DFT results

Q: What does r²SCAN + T-matrix and Boltzmann transport give for a Ba_{Si} center in 3C-SiC (net charge: +2, unpaired electrons: 4, free-carrier scattering omitted) (remark: this method missed its lab check on dopants that give free carriers; the defect's scattering is probably a little low; leaves out scattering by the defect's spin or reorientation; may not be converged in the phonon mesh)?
A: The lattice thermal conductivity κL (300 K, 1e17 defects/cm³) is 501 W/(m K), the lattice thermal conductivity at 300 K for a defect concentration of 1 × 10¹⁸ cm⁻³ is 479 W/(m K), the kL (300 K, defect conc. 1e19 cm⁻³) is 379 W/(m K) and the phononic thermal conductivity at 300 K with 1 × 10²⁰ defects per cubic centimeter is 172 W/(m K).